At the DFT-r2SCAN level, a neutral palladium-on-tin antisite defect (Pd_Sn) (site 3 of 3) in Sr2Pd3InSn4 (space group P-4m2) (30 atoms per supercell) shows a mean outward shift of the defect site's first shell of neighbours of -0.096 Å and a largest shift of a host atom of 0.480 Å. At the DFT-r2SCAN level, a neutral iridium-on-vanadium antisite defect (Ir_V) (site 2 of 2) in V2Ir3Pt3 (space group P-6m2) (24 atoms per supercell) shows a mean outward shift of the defect site's first shell of neighbours of 0.022 Å and a largest shift of a host atom of 0.040 Å. At the DFT-r2SCAN level, a neutral In vacancy (site 2 of 2) in In3BiTe4 (space group I4/mmm) (32-atom cell) shows a mean outward shift of the defect site's first shell of neighbours of 0.082 Å and a largest shift of a host atom of 0.127 Å. At the DFT-r2SCAN level, a neutral tin-on-germanium antisite defect (Sn_Ge) (site 2 of 2) in ordered Sn0.5Ge2.5N4 (space group I-4) (28 atoms per supercell) shows a mean outward shift of the defect site's first shell of neighbours of 0.167 Å and a largest shift of a host atom of 0.176 Å. At the DFT-r2SCAN level, a neutral yttrium-on-palladium antisite defect (Y_Pd) (site 4 of 4) in Y2TaPd9 (space group P4/mmm) (24 atoms per supercell) shows a mean outward shift of the defect site's first shell of neighbours of 0.086 Å and a largest shift of a host atom of 0.241 Å. According to DFT-r2SCAN, a neutral nickel-on-hafnium antisite defect (Ni_Hf) (next to 7 Hf, 4 Ni and 4 Ta) in Hf3TaNi2 (space group Fmm2) (36 atoms per supercell) has a mean outward shift of the defect site's first shell of neighbours of -0.052 Å and a largest shift of a host atom of 0.382 Å. According to DFT-r2SCAN, the neutral tantalum vacancy (V_Ta) in KBaTa2O6 (space group Fm-3m) (30 atoms per supercell) has a mean outward shift of the defect site's first shell of neighbours of 0.124 Å and a largest shift of a host atom of 0.188 Å. At the DFT-r2SCAN level, a neutral Pt vacancy (site 1 of 4) in VMoPt4Si6 (space group Pm) (24-atom cell) shows a mean outward shift of the defect site's first shell of neighbours of -0.071 Å and a largest shift of a host atom of 0.163 Å. According to DFT-r2SCAN, the neutral strontium vacancy (V_Sr) in Sr2InSn (space group Fm-3m) (32 atoms per supercell) has a mean outward shift of the defect site's first shell of neighbours of -0.841 Å and a largest shift of a host atom of 1.417 Å. At the DFT-r2SCAN level, a neutral titanium-on-rhodium antisite defect (Ti_Rh) in TiRh2Si (space group I4/mmm) (32 atoms per supercell) shows a mean outward shift of the defect site's first shell of neighbours of 0.021 Å and a largest shift of a host atom of 0.138 Å. According to DFT-r2SCAN, a neutral platinum-on-germanium antisite defect (Pt_Ge) (site 3 of 3) in Ca2Pt3AlGe4 (space group P-4m2) (30 atoms per supercell) has a mean outward shift of the defect site's first shell of neighbours of 0.143 Å and a largest shift of a host atom of 0.399 Å. According to DFT-r2SCAN, the neutral titanium vacancy (V_Ti) in TaTi4C5 (space group I4/m) (30 atoms per supercell) has a mean outward shift of the defect site's first shell of neighbours of 0.077 Å and a largest shift of a host atom of 0.096 Å. At the DFT-r2SCAN level, the neutral chromium vacancy (V_Cr) in HfMoCr4 (space group F-43m) (24 atoms per supercell) shows a mean outward shift of the defect site's first shell of neighbours of -0.040 Å and a largest shift of a host atom of 0.053 Å. According to DFT-r2SCAN, the neutral platinum vacancy (V_Pt) (site 2 of 3) in Th3Pt4 (space group R-3) (28 atoms per supercell) has a mean outward shift of the defect site's first shell of neighbours of -0.054 Å and a largest shift of a host atom of 0.530 Å. At the DFT-r2SCAN level, the neutral lanthanum vacancy (V_La) (next to 3 P and 3 Te) in La8P3NTe4 (space group R-3m) (32 atoms per supercell) shows a mean outward shift of the defect site's first shell of neighbours of 0.001 Å and a largest shift of a host atom of 0.148 Å. At the DFT-r2SCAN level, the neutral aluminum vacancy (V_Al) (next to 9 Al, 1 Fe and 1 Mn) in MnFeAl12 (space group Amm2) (28 atoms per supercell) shows a mean outward shift of the defect site's first shell of neighbours of -0.066 Å and a largest shift of a host atom of 0.197 Å. According to DFT-r2SCAN, a neutral palladium-on-manganese antisite defect (Pd_Mn) in L12 MnPd3 (32 atoms per supercell) has a mean outward shift of the defect site's first shell of neighbours of 0.006 Å and a largest shift of a host atom of 0.006 Å. At the DFT-r2SCAN level, a neutral Ta-on-Ti antisite in Ti2TaNbC4 (space group Pmmm) (32-atom cell) shows a mean outward shift of the defect site's first shell of neighbours of 0.011 Å and a largest shift of a host atom of 0.017 Å. At the DFT-r2SCAN level, a neutral indium-on-gallium antisite defect (In_Ga) in famatinite-type In0.75Ga0.25As (32 atoms per supercell) shows a mean outward shift of the defect site's first shell of neighbours of 0.138 Å and a largest shift of a host atom of 0.140 Å. According to DFT-HSE06, the neutral oxygen vacancy (V_O) (site 4 of 4) in Rb4CuSi2O7 (space group P-1) (28 atoms per supercell) has a mean outward shift of the defect site's first shell of neighbours of -0.043 Å and a largest shift of a host atom of 0.221 Å. According to DFT-r2SCAN, a neutral germanium-on-magnesium antisite defect (Ge_Mg) in MgY2GeO6 (space group R-3) (40 atoms per supercell) has a mean outward shift of the defect site's first shell of neighbours of 0.082 Å and a largest shift of a host atom of 0.532 Å. According to DFT-r2SCAN, the neutral germanium vacancy (V_Ge) (site 3 of 4) in ordered Sn0.2Ge0.8 (space group C2/m) (30 atoms per supercell) has a mean outward shift of the defect site's first shell of neighbours of -0.585 Å and a largest shift of a host atom of 2.085 Å. According to DFT-r2SCAN, the neutral barium vacancy (V_Ba) in BaPt2Au3 (space group P6/mmm) (36 atoms per supercell) has a mean outward shift of the defect site's first shell of neighbours of -0.046 Å and a largest shift of a host atom of 0.179 Å. According to DFT-r2SCAN, the neutral platinum vacancy (V_Pt) in Mg5Pt4Zn4 (space group P-1) (26 atoms per supercell) has a mean outward shift of the defect site's first shell of neighbours of 0.012 Å and a largest shift of a host atom of 0.228 Å. According to DFT-r2SCAN, the neutral iridium vacancy (V_Ir) in IrPd3Al4 (space group R3) (32 atoms per supercell) has a mean outward shift of the defect site's first shell of neighbours of 0.004 Å and a largest shift of a host atom of 0.120 Å. At the DFT-r2SCAN level, a neutral cobalt-on-silicon antisite defect (Co_Si) (6-fold site) in Hf3Co4Si4 (space group Immm) (33 atoms per supercell) shows a mean outward shift of the defect site's first shell of neighbours of 0.001 Å and a largest shift of a host atom of 0.146 Å. At the DFT-r2SCAN level, a neutral zinc-on-magnesium antisite defect (Zn_Mg) (site 2 of 2) in Mg2Cd2Zn3O7 (space group R3m) (42 atoms per supercell) shows a mean outward shift of the defect site's first shell of neighbours of 0.009 Å and a largest shift of a host atom of 0.015 Å. At the DFT-r2SCAN level, the neutral copper vacancy (V_Cu) in Ni5Cu4 (space group I4/mmm) (27 atoms per supercell) shows a mean outward shift of the defect site's first shell of neighbours of -0.027 Å and a largest shift of a host atom of 0.047 Å. At the DFT-r2SCAN level, a neutral Ga vacancy (site 2 of 3) in InGa2As3 (space group Pmm2) (24-atom cell) shows a mean outward shift of the defect site's first shell of neighbours of -0.270 Å and a largest shift of a host atom of 0.452 Å. According to DFT-HSE06, a neutral antimony-on-indium antisite defect (Sb_In) in In2Ga2Al3Sb7 (space group Imm2) (28 atoms per supercell) has a mean outward shift of the defect site's first shell of neighbours of 0.144 Å and a largest shift of a host atom of 0.226 Å. According to DFT-r2SCAN, the neutral niobium vacancy (V_Nb) in Hf2NbMo3 (space group R-3m) (24 atoms per supercell) has a mean outward shift of the defect site's first shell of neighbours of -0.103 Å and a largest shift of a host atom of 0.104 Å. At the DFT-PBEsol level, a neutral Co-on-Ni antisite (site 2 of 3) in CoPdNi6 (space group Cmmm) (32-atom cell) shows a mean outward shift of the defect site's first shell of neighbours of -0.008 Å and a largest shift of a host atom of 0.011 Å.